When neutral interstitial oxygen in rock-salt AgCl (calculated in a cell of 32 atoms) is calculated with PBE, the displacement d_max of the most displaced host atom is 0.717 Å.

We ran HSE06@PBE on the (100) surface of HfO2 (space group Pca21) (7.9 Å film) and found that its computed E_gap is 5.9 eV. Experiment gives bulk HfO2 (monoclinic, P21/c) a band gap of 6.0 eV (approximate).

We ran PET-OMat-S (machine-learned potential) on a neutral silver antisite on the sulfur site (6-fold site) in AgCrS2 (space group R3m, No. 160) (28-atom simulation cell, with respect to the elemental phases) and found that its formation energy is 2.3 eV.

When an isolated sheet of ordered PbSe0.5S0.5 is calculated with WC, the computed E_gap is 1.4 eV.

We ran HSE06@PBE on Ga6P5As (space group R3, No. 146) and found that its computed width of the largest electronic gap close to EF is 1.895 eV and its computed occupied-unoccupied gap is 1.895 eV.

When neutral interstitial carbon in Re2AlB2 (space group Cmmm, No. 65) (calculated in a cell of 25 atoms) is calculated with r²SCAN, the displacement d_max of the most displaced host atom is 0.263 Å.

When a chlorine-on-sulfur substitution (next to 4 Cd) in Cd5ZnS3Se3 (space group P3m1, No. 156) (1/9 substitution) is calculated with r²SCAN, the energy of substitution is 0.7 eV.

We ran r²SCAN on a TiIrSi2(010) slab (space group P21/m, No. 11) (t_film = 8.0 Å) and found that its work function φ is 4.9 eV.

When the (110) surface of B2 IrAl (space group Pm-3m) (10.5 Å film) is calculated with LDA, the surface energy per unit area is 2.2 J m⁻².

We ran LDA on an isolated sheet of SiP and found that its VBM depth below vacuum is 6.0 eV.

We ran PBEsol on InAlAsSb (space group R3m) and found that its cell length a is 4.337 Å and its unit-cell parameter c is 21.12 Å.

We ran PBEsol on a Zn2SO(110) slab (space group P4/mmm, No. 123) (t_film = 4.7 Å) and found that its VBM depth below vacuum is 5.8 eV.

We ran PBE+D3(BJ) on an isolated sheet of InAlSe2Te (space group Cm, No. 8) (1-layer-thick film) and found that its average distance from each atom to its closest neighbor is 2.621 Å, its vertical height h between the lowest and highest atoms is 6.593 Å, its cell length a is 3.874 Å and its lattice constant b is 6.820 Å.

We ran LAK on a germanium-on-aluminum substitution (5-fold site) in BaAl4 (space group I4/mmm, No. 139) (+1.5% biaxial strain in the (001) plane, 1/20 doping) (remark: doubtful: it includes the strain energy of another functional's geometry) and found that its energy of substitution is 0.0 eV.

When a NiSi2(111) slab (space group Fm-3m, No. 225) (t_film = 9.3 Å) is calculated with PBE (remark: doubtful: it includes the strain energy of another functional's geometry), the surface energy per unit area is 1.0 J m⁻².

When a zirconium-on-titanium substitution in TiNiSi2 (space group P4/mmm, No. 123) (1/8 substitution) is calculated with PBE (remark: doubtful: it includes the strain energy of another functional's geometry), the energy of substitution is 0.2 eV.